formula & symmetry & functional & E_form [eV atom⁻¹] \\
\hline
TiRuIrAl & F-43m & RPA@r2SCAN & -1.02 \\